First-principles data

hydroxylated α-Al$_{2}$O$_{3}$(0001) (15.3 bridging OH/nm²), band of the symmetric Mo-F stretch of F bonded to Mo (one mode per cell) at the reacting site before the step O-H* + (O)2MoF4* → (O)3MoF3* + HF (earlier: MoF6 binds at O-H and loses F as HF, then the grafted group loses F as HF to another O-H), 1.4 nm² cell | r2SCAN+rVV10 (remark: less sure, as it couples to atoms that were held) | share of the named motion in the band 52 %
amorphous SiO$_{2}$ surface with 4.1 OH groups per nm², band of the Si-I stretch of I bonded to Si (mixed with the skeletal bend at SiH2 bonded to I and O; one mode per cell) at the reacting site after the step O-H* + SiH2I2 → O-SiH2I* + HI, 1.5 nm² cell | r2SCAN+rVV10 (remark: one small patch, and a learned potential made the glass; the product may have lower forms; less sure, as it couples to atoms that were held) | share of the named motion in the band 71 %